{"formula": "LiBa2NpO6", "sg": "Fm-3m", "xc": "r²SCAN+rVV10", "ρ [g cm⁻³]": 7.08, "formation energy with respect to competing phases [meV atom⁻¹]": -31, "cohesive energy (E_coh) [eV per atom]": 5.80}
{"formula": "LiSr2Cu3Se4", "sg": "Pmn21", "xc": "r²SCAN+rVV10", "ρ [g cm⁻³]": 5.62, "cohesive energy (E_coh) [eV per atom]": 4.08}
{"formula": "hexagonal SrCuSi", "sg": "No. 194", "xc": "DFT (r2SCAN)", "ρ [g cm⁻³]": 4.40, "formation energy with respect to competing phases [meV atom⁻¹]": 22, "cohesive energy (E_coh) [eV per atom]": 3.84, "N(EF) [per eV per atom]": 0.62}
{"formula": "rhombohedral Cs₂Ni₃Sn₅", "sg": "No. 166", "xc": "DFT-PBE", "ρ [g cm⁻³]": 4.79, "formation energy with respect to competing phases [meV atom⁻¹]": 57, "cohesive energy (E_coh) [eV per atom]": 3.38, "N(EF) [per eV per atom]": 0.64}
{"formula": "SnS2", "sg": "P63/mmc", "xc": "r²SCAN+rVV10", "ρ [g cm⁻³]": 3.92, "formation energy with respect to competing phases [meV atom⁻¹]": 26, "cohesive energy (E_coh) [eV per atom]": 3.70, "measured": "SnS2 (P-3m1): cohesive energy 3.49 eV per atom (heats of formation); SnS2 (berndtite, P-3m1): density 4.5 g/cm³ (synthetic)"}
{"formula": "trigonal Gd₂CH₂", "sg": "No. 164", "xc": "DFT (r2SCAN)", "ρ [g cm⁻³]": 7.49, "formation energy with respect to competing phases [meV atom⁻¹]": 20, "cohesive energy (E_coh) [eV per atom]": 4.64, "N(EF) [per eV per atom]": 0.05}
{"formula": "monoclinic BaPdH", "sg": "No. 14", "xc": "DFT (r2SCAN)", "ρ [g cm⁻³]": 5.97, "formation energy with respect to competing phases [meV atom⁻¹]": 61, "cohesive energy (E_coh) [eV per atom]": 3.40, "N(EF) [per eV per atom]": 0.03}
{"formula": "monoclinic CuScSe₂", "sg": "No. 12", "xc": "DFT (r2SCAN)", "ρ [g cm⁻³]": 5.33, "formation energy with respect to competing phases [meV atom⁻¹]": -2, "cohesive energy (E_coh) [eV per atom]": 4.54, "measured": "CuScSe2 (trigonal, P-3): density 5.39 g/cm³ (X-ray)"}
{"formula": "tetragonal CaLa₄N₄H", "sg": "No. 87", "xc": "r²SCAN+rVV10", "ρ [g cm⁻³]": 6.05, "formation energy with respect to competing phases [meV atom⁻¹]": 8, "cohesive energy (E_coh) [eV per atom]": 5.45, "N(EF) [per eV per atom]": 0.21}
{"formula": "monoclinic Tl₂Ba₂Pb₃F₁₂", "sg": "No. 12", "xc": "DFT (r2SCAN)", "ρ [g cm⁻³]": 6.63, "cohesive energy (E_coh) [eV per atom]": 4.34}
{"formula": "α-lanthanum metaborate", "xc": "DFT (r2SCAN)", "ρ [g cm⁻³]": 4.20, "cohesive energy (E_coh) [eV per atom]": 6.93, "measured": "density 4.18 g/cm³ (monoclinic, single crystal)"}
{"formula": "tetragonal magnesium selenate", "sg": "No. 88", "xc": "DFT (r2SCAN)", "ρ [g cm⁻³]": 4.34, "cohesive energy (E_coh) [eV per atom]": 4.07}
{"formula": "monoclinic Be₂InF₇", "sg": "No. 4", "xc": "r²SCAN+rVV10", "ρ [g cm⁻³]": 3.27, "formation energy with respect to competing phases [meV atom⁻¹]": 32, "cohesive energy (E_coh) [eV per atom]": 4.88}
{"formula": "NbFeSb", "sg": "F-43m", "xc": "r²SCAN+rVV10", "ρ [g cm⁻³]": 8.71, "formation energy with respect to competing phases [meV atom⁻¹]": -23, "cohesive energy (E_coh) [eV per atom]": 5.10}
{"formula": "tetragonal ScMn₄Al₈", "sg": "No. 139", "xc": "DFT (r2SCAN)", "ρ [g cm⁻³]": 4.10, "formation energy with respect to competing phases [meV atom⁻¹]": 17, "cohesive energy (E_coh) [eV per atom]": 3.86, "N(EF) [per eV per atom]": 0.28}
{"formula": "monoclinic TaReO₆", "sg": "No. 5", "xc": "r²SCAN+rVV10", "ρ [g cm⁻³]": 7.27, "formation energy with respect to competing phases [meV atom⁻¹]": 22, "cohesive energy (E_coh) [eV per atom]": 6.45}
{"formula": "trigonal ZrCu₂As₂", "sg": "No. 164", "xc": "DFT (r2SCAN)", "ρ [g cm⁻³]": 7.14, "formation energy with respect to competing phases [meV atom⁻¹]": -2, "cohesive energy (E_coh) [eV per atom]": 4.42, "N(EF) [per eV per atom]": 0.12}
{"formula": "NdPt", "sg": "Cmcm", "xc": "DFT (r2SCAN)", "ρ [g cm⁻³]": 11.71, "formation energy with respect to competing phases [meV atom⁻¹]": 5, "N(EF) [per eV per atom]": 0.65}
{"formula": "rhombohedral ThZnPN", "sg": "No. 166", "xc": "DFT (r2SCAN)", "ρ [g cm⁻³]": 7.80, "cohesive energy (E_coh) [eV per atom]": 5.25}
{"formula": "cubic Ag₉GaTeS₅", "sg": "No. 198", "xc": "r²SCAN+rVV10", "ρ [g cm⁻³]": 6.92, "formation energy with respect to competing phases [meV atom⁻¹]": -1, "cohesive energy (E_coh) [eV per atom]": 3.33}
{"formula": "tetragonal ScAg₄", "sg": "No. 87", "xc": "r²SCAN+rVV10", "ρ [g cm⁻³]": 9.07, "formation energy with respect to competing phases [meV atom⁻¹]": -15, "cohesive energy (E_coh) [eV per atom]": 3.57, "N(EF) [per eV per atom]": 0.35}
{"formula": "rhombohedral La₃Ni₄", "sg": "No. 166", "xc": "DFT (r2SCAN)", "ρ [g cm⁻³]": 6.64, "formation energy with respect to competing phases [meV atom⁻¹]": 16, "cohesive energy (E_coh) [eV per atom]": 4.60, "N(EF) [per eV per atom]": 1.01}
{"formula": "orthorhombic MgScRhO₄", "sg": "No. 74", "xc": "DFT (r2SCAN)", "ρ [g cm⁻³]": 4.92, "formation energy with respect to competing phases [meV atom⁻¹]": 9, "cohesive energy (E_coh) [eV per atom]": 5.76}
{"formula": "monoclinic Pb₃ZnGe₅O₁₄", "sg": "No. 5", "xc": "DFT-PBEsol", "ρ [g cm⁻³]": 6.86}